{"formula": "a 5-layer stack of WS2 in AbA BcB CaC AbA BaB stacking", "case": "sites lettered from the bottom, anions in capitals", "xc": "rev-vdW-DF2", "remark": "not checked against measurements", "spacing between the facing atomic planes of layers 1 and 2 (from the bottom) [Å]": 3.051, "spacing between the facing atomic planes of layers 2 and 3 (from the bottom) [Å]": 3.050, "spacing between the facing atomic planes of layers 3 and 4 (from the bottom) [Å]": 3.050, "spacing between the facing atomic planes of layers 4 and 5 (from the bottom) [Å]": 3.056}
{"formula": "Mo", "sg": "Im3̄m", "case": "lithium on a molybdenum site at a coherent twin boundary (CTB) on (112)", "xc": "DFT-r2SCAN", "Bader charge of Li (on the site nearest the fault plane) [e]": 0.83, "distance from Li to its nearest atom (on the site nearest the fault plane) [Å]": 2.734, "Bader charge of Li (far from the fault) [e]": 0.83, "distance from Li to its nearest atom (far from the fault) [Å]": 2.739, "relaxation volume (far from the fault) [Å³]": -2.7}
{"formula": "Ca-Zr co-doped wurtzite AlN with 8.33% Ca and 8.33% Zr on the cation sites", "case": "(0001) film, biaxial strain ε = -3%, one quasi-random cation arrangement in an Al₄₀Ca₄Zr₄N₄₈ cell", "xc": "DFT (LDA)", "remark": "the same calculation in r2SCAN+rVV10 missed its lab check", "electromechanical coupling kt² [%]": 4.0}
{"formula": "gas-phase reaction Zn(N(CH3)2)(C2H5) → ZnH(C2H5) + CH3NCH2", "xc": "r2SCAN+rVV10//PBE0-D3(BJ)", "remark": "the same calculation in ωB97M-V missed its lab check on main-group barriers", "activation enthalpy at 298 K (one step) [kJ/mol]": 155.3}
{"formula": "MgO", "sg": "Fm3̄m", "case": "N_{O} defect, charge +2, spin 1/2, about C2v symmetry, nucleus: Mg with 5 O at 2.01 to 2.11 Å and 1 N at 2.33 Å, 2.33 Å from the atom with the most spin, mean of 2 alike", "xc": "DFT-HSE06", "remark": "this charge is never the stable one", "quadrupole coupling eQVzz/h of ²⁵Mg [MHz]": 5.39, "field-gradient asymmetry η": 0.22, "net spin on the atom (in its Voronoi cell) [electrons]": 0.022, "net p spin on the atom (in its PAW sphere) [electrons]": 0.003, "net d spin on the atom (in its PAW sphere) [electrons]": 0.003}
{"formula": "Co(0001) (FM state) with O on one Co site 1.9 Å deep", "case": "off-site relaxation of O", "xc": "BEEF-vdW on rescaled rev-vdW-DF2 geometries", "remark": "the same calculation in rev-vdW-DF2 missed its lab check on pure metals; metastable, as the impurity lies over 1 eV lower away from the site", "substitution energy (O taken from gaseous H2O minus H2, Co returned to ferromagnetic solid Co) [eV]": 3.27, "segregation energy (from the like site 4.0 Å deep, negative if this site is favored) [eV]": 0.11}
{"formula": "α-Al2O3", "sg": "R-3c", "case": "Mo on Al's site", "xc": "r2SCAN with HSE06 band edges", "remark": "less sure for a partly filled d or f shell; a charge may not be stable; the host's gap may be too narrow", "transition level above valence band (-1/-2) [eV]": 7.91, "transition level below conduction band (-1/-2) [eV]": 0.20, "transition level above valence band (-2/-3) [eV]": 8.01, "transition level below conduction band (-2/-3) [eV]": 0.10}
{"formula": "dissociative electron capture by gaseous RuCl(CO)₃ to give Ru(CO)₃⁻ and atomic chlorine", "xc": "B2GP-PLYP-D3(BJ)//ωB97X-D3(BJ)", "remark": "not checked against measurements", "thermochemical threshold energy at 0 K [eV]": 1.25}
{"formula": "pristine p(2×2)-reconstructed Ge(100) with buckled dimers", "case": "Cl atom (bonded to Ge of the surface) of reacted SiCl4 (split into Cl3Si (on Ge) and Cl (on Ge)), adsorbate coverage of 0.78 per nm²", "xc": "r2SCAN on r2SCAN+rVV10 geometries", "remark": "other products may be lower", "Bader charge of Cl (ground state) [e]": -0.56, "Bader charge of Cl (with the core hole, counting its charge) [e]": 0.07, "adsorbate's gain of Bader electrons with the core hole (which overstates the charge transfer)": 0.29}
{"formula": "GaInO₄Zn", "sg": "P2/m", "case": "W_{In} defect, cation-ordered cell, minimum-energy defect configuration for every charge state", "xc": "DFT-HSE06", "remark": "the supercell may bias an open shell's anisotropy; not checked against measurements", "lowest principal value of the elastic dipole (positive if it expands the crystal) (charge +2, Fermi level at the valence band top) [eV]": -6.1, "middle principal value of the elastic dipole (positive if it expands the crystal) (charge +2, Fermi level at the valence band top) [eV]": -1.5, "highest principal value of the elastic dipole (positive if it expands the crystal) (charge +2, Fermi level at the valence band top) [eV]": 9.5}
{"formula": "clean (111) facet of Cu", "case": "reaction Ru(tmm)(CO)3 → Ru(tmm)(CO)2* + CO* (Ru(tmm)(CO)3 = tricarbonyl(trimethylenemethane)ruthenium) at a full inhibitor layer of pyridine (bound by pyridine → C5H4N* + ½ H2; 4.7 per nm²), less one molecule per cell,, in-plane cell area 1.48 nm²", "xc": "r2SCAN+rVV10", "remark": "an unconfirmed saddle; the inhibitors move aside, over an unknown barrier", "Bader charge of the reacting Cu atom at the transition state [e]": 0.12, "Bader charge of the reacting Ru atom at the transition state [e]": 0.75, "Bader charge of the reacting C atom at the transition state [e]": 0.62}
{"formula": "gaseous IrMeF2⁺", "case": "quartet, cation of: difluoro(methyl)iridium", "xc": "ωB97X-D3(BJ)", "zero-point energy [eV]": 1.114, "lowest harmonic wavenumber [cm-1]": 64, "highest harmonic wavenumber [cm-1]": 3201}
{"formula": "dissociative electron capture by gaseous RhOBr₂ to give RhBr₂⁻ and atomic oxygen", "xc": "PBE0-D3(BJ)//ωB97X-D3(BJ)", "remark": "not checked against measurements", "thermochemical threshold energy at 0 K [eV]": 0.16}
{"formula": "SiH2CH3 adsorbed on Si-terminated HfSi(210) (axes b < c < a)", "xc": "optB88-vdW//rev-vdW-DF2", "remark": "the same calculation in rev-vdW-DF2 missed its lab check", "formation energy (against CH4(g), SiH4(g) and H2(g)) [eV]": -0.79}
{"formula": "aqueous equilibrium [WO3(OH)]⁻ + Cl⁻ + H2O + H⁺ ⇌ [WO2Cl(OH)2(H2O)]⁻", "xc": "r2SCAN-D4/SMD//B3LYP-D4 with no outer waters and a literature proton hydration energy", "remark": "not checked against measurements, and ωB97M-V/SMD's mean absolute error on binding constants is 8.1 log units", "log10 of the equilibrium constant at 25 °C": 7.0}
{"formula": "aniline adsorbed on bare TiN(111), ending in Ti", "case": "1.08 intact molecules per nm²", "xc": "r2SCAN+rVV10", "remark": "the slab's magnetism is unchecked; the slab's magnetism is probably much exaggerated", "shortest bond from adsorbate C to surface Ti [Å]": 2.05, "shortest bond from adsorbate N to surface Ti [Å]": 2.19, "largest change in C-C bond length on adsorption [Å]": 0.116, "largest change in C-N bond length on adsorption [Å]": 0.070, "largest change in C-H bond length on adsorption [Å]": 0.027}
{"formula": "TaN/NiSi(010) interface with a thin melt-quenched TaN layer on MnP-type NiSi", "case": "44×10¹⁸ atoms/m² layer, arithmetic mean of 2 samples, lateral supercell area 114 Å²", "xc": "DFT-r2SCAN", "remark": "not checked against measurements; a learned potential made the layer", "fraction of reflected electrons that keep their in-plane wavevector": 0.33, "fraction of electrons reflected into another band": 0.63}
{"formula": "(Y, F) co-doped rutile TiO₂ with 1 Y replacing Ti and 1 F replacing O in 8 formula units", "case": "most stable ordering identified (Cm), optimized at zero stress, undistorted rutile axes labeled so that a ≤ b", "xc": "PBEsol on r2SCAN+rVV10 geometries", "remark": "not checked against measurements", "mean Born effective charge of O along a [e]": -2.83, "mean Born effective charge of O along b [e]": -2.83, "mean Born effective charge of O along c [e]": -3.30, "mean Born effective charge of F along a [e]": -1.55, "mean Born effective charge of F along b [e]": -1.55, "mean Born effective charge of F along c [e]": -2.00}
{"formula": "Al(111) surface carrying 4.8 adsorbed chlorine atoms per nm², with no termination before adsorption", "case": "removal of one surface atom as AlCl3(g), 0.83 nm² slab cell", "xc": "RPBE//r2SCAN+rVV10", "remark": "not checked against measurements; a rebuilt layer, which a real surface needn't reach; an upper bound", "removal energy (at the easiest site found, with any ligands taken from the surface) [eV]": 0.53}
{"formula": "nitrogen substituting for oxygen in amorphous indium zinc oxide with In:Zn = 2:1", "case": "on a fourfold-coordinated O site with In neighbors at 2.13, 2.17, 2.18 and 2.24 Å in the defect-free host", "xc": "HSE06 (relaxed in HSE06)", "remark": "a learned potential made the glass; not checked against measurements, and a related check on crystals missed; one site in one model; the glass itself moved as HSE06 relaxed it", "reaction energy of filling the O vacancy (negative if favourable) (from ½N2, charge +2 when empty and -1 when filled, Fermi level at the conduction band minimum) [eV]": 2.64}
{"formula": "HfZrO4", "sg": "Pc", "case": "Ta on Hf's site next to interstitial H, polar orthorhombic phase, Hf and Zr in alternate (001) planes, charge -2, C1 symmetry", "xc": "PBEsol at r2SCAN's lattice", "bond length H-Ta (at the defect) [Å]": 1.803}
{"formula": "gaseous WCl5(NHMe2)", "case": "name: pentachloro(dimethylamine)tungsten", "xc": "ωB97X-D3(BJ)", "zero-point energy [eV]": 2.841}
{"formula": "wurtzite GaN with Hf on 18.8% of the cation sites and compensating vacancies on 6.25% of the cation sites", "case": "stress-free, one quasi-random Ga36Hf9N48 cell, single domain", "xc": "DFT-r2SCAN", "remark": "the same calculation in r2SCAN+rVV10 missed its lab check; functionals disagree widely", "piezoelectric constant d33 [pm/V]": 6.5, "piezoelectric constant d33,f of a clamped film (along c) [pm/V]": 4.14}
{"formula": "aqueous-phase HO₂⁻", "case": "singlet, protonated at O; ligand, in any protonation state: peroxide", "xc": "B3LYP-D4/C-PCM with no outer waters", "highest harmonic wavenumber [cm-1]": 3755}
{"formula": "gaseous BClI", "case": "name: chloroiodoboron", "xc": "binary-encounter-Bethe (BEB) theory on Hartree-Fock orbitals with an ωB97M-V threshold", "remark": "not checked against measurements", "total electron-impact ionization cross section at 70 eV [Å²]": 9.94, "total electron-impact ionization cross section at 100 eV [Å²]": 9.26, "total electron-impact ionization cross section at 200 eV [Å²]": 6.89, "total electron-impact ionization cross section at 500 eV [Å²]": 3.84, "total electron-impact ionization cross section at 1000 eV [Å²]": 2.28}
{"formula": "gas-phase reaction SiCl2(CH3)2 → SiClCH3 + CH3Cl", "xc": "r2SCAN+rVV10//PBE0-D3(BJ)", "remark": "not checked against measurements", "reaction enthalpy at 298 K [kJ/mol]": 386.5}
{"formula": "β-Ga₂O₃", "sg": "C2/m", "case": "P_{Ga} defect, orientational average, q = +2 defects at 1x10^20 cm^-3 on fourfold (tetrahedral) Ga sites, ignoring scattering from mobile carriers", "xc": "r2SCAN + T-matrix and Boltzmann transport", "remark": "this method missed its lab check on dopants that give free carriers; the defect's scattering is probably a little low", "lattice thermal conductivity at 200 K [W/(m K)]": 24.1, "lattice thermal conductivity at 400 K [W/(m K)]": 11.7, "lattice thermal conductivity at 600 K [W/(m K)]": 7.90}
{"formula": "zinc-blende SZn", "case": "Oᵢ defect, at the lowest point of the migration energy curve", "xc": "DFT-PBEsol", "remark": "not checked against measurements", "relaxation volume (charge 0) [Å³]": 11.3}
{"formula": "intermediate in the aqueous cleavage of the Si-N bond of Si(OH)3-NH2 (a cluster model of silicon nitride) by acetic acid", "case": "3 further explicit waters, etchant at 1 mol/L, associative path; at this point: adduct", "xc": "B3LYP-D4/C-PCM", "Si-N distance (bond to the leaving group) [Å]": 1.946}
{"formula": "amorphous SiO2 with 4.1 F per nm²", "case": "reaction RuO4 → RuO4 (which only trades O with the surface, and is left with no bond to it), 1.45 nm² cell", "xc": "r2SCAN+rVV10", "remark": "not checked against measurements; a product has no bond to the surface, and might desorb; one patch of a glass that a learned potential made; other bonds change too; the slab has a lower form", "reaction energy (from the separated reactants to the adsorbed products) [eV]": -0.34}
{"formula": "the aqueous cleavage of the Ge-O bond of Ge(OH)F2-OGe(OH)3 (a cluster model of GeO2) by H3PO4", "case": "3 further explicit waters, etchant at 1 mol/L, associative path", "xc": "ωB97M-V/SMD//B3LYP-D4", "remark": "this method missed its lab check", "Gibbs energy barrier at 25 °C (largest rise from the reactants or any minimum reached first, even off the path) [kJ/mol]": 37.4, "log10 of the Eyring rate per bond in s⁻¹ (25 °C, 1 mol/L of etchant)": 6.2}
{"formula": "methyl-terminated OSG (SiCOH) with Me/Si ≈ 0.67 (Si₂₇C₁₈O₄₅H₅₄ cell)", "case": "one He atom, most stable location in one simulation box, center-to-nearest-atom distance in undisturbed glass: 2.96 Å, shortest contact: He···O 2.98 Å", "xc": "PBE0-D3(BJ) on r2SCAN+rVV10 geometries", "remark": "not checked against measurements; the glass is a bond-switching model", "solution energy (from the free gas, negative if bound) [eV]": -0.05}